With PBE, we obtain for NaBaTiBiO6 in F-43m, #216 (under uniaxial strain of -1% in the [001] direction) an average volume per atom of 13.6 Å³ per atom.

With rev-vdW-DF2, we obtain for WGeO4 in P4/mmm, #123 an average volume per atom of 9.8 Å³ per atom.

With PBEsol, we obtain for Co2HfSi2 in I4/mmm (+1.6% biaxial strain in the (001) plane) an average volume per atom of 13.3 Å³ per atom.

With PBE+U, we obtain for PbCdS2 in P3m1, #156 an average volume per atom of 30.8 Å³ per atom.

With PBEsol, we obtain for ZnSnO3 in C2/m, #12 an average volume per atom of 13.5 Å³ per atom.

With GFN1-xTB (tight binding), we obtain for B2NAs in P-3m1 an average volume per atom of 10.1 Å³ per atom.

Calculations on SnSiO4 in Cmmm (-1.5% biaxial strain in the (010) plane) with rigid-ion Morse (force field) yield an average volume per atom of 9.8 Å³ per atom.

With PET-MAD-S 1.6 (machine-learned potential), we obtain for Ge2SiC in P3m1, #156 (under biaxial strain of +3% in the (0001) plane) an average volume per atom of 17.3 Å³ per atom.

With PET-OMAD-S (machine-learned potential), we obtain for Hf4C3N in Cmmm, #65 (under uniaxial strain of +3% in the [100] direction) an average volume per atom of 12.2 Å³ per atom.

With rigid-ion Morse (force field), we obtain for ZrGeSiO6 in P2, #3 (pressurized to 5 GPa) an average volume per atom of 18.1 Å³ per atom.

With SevenNet-l3i5 (machine-learned potential), we obtain for MgCdZn2O4 in P1, #1 (P1 chemical order, 47% hetero-pairs) an average volume per atom of 13.4 Å³ per atom.

With PBE, we obtain for WMoO6 in P4/mmm, #123 (pressurized to 2.5 GPa) an average volume per atom of 13.8 Å³ per atom.